{"compound": "Hg2Zn2SSe3", "space_group": "Cm", "method": "hybrid DFT (HSE06)", "volume [Å³/atom]": 25.4}
{"compound": "Fe2Mn3Ge3", "space_group": "P6_3/mcm", "method": "MACE-MPA-0 (machine-learned potential)", "volume [Å³/atom]": 13.4}
{"compound": "Y3Ca2LiS6", "space_group": "C2/m", "method": "PET-OMat-S (machine-learned potential)", "volume [Å³/atom]": 21.5}
{"compound": "Ni2Ca3Sr5S12", "space_group": "R32", "method": "PET-OMat-S (machine-learned potential)", "volume [Å³/atom]": 23.2}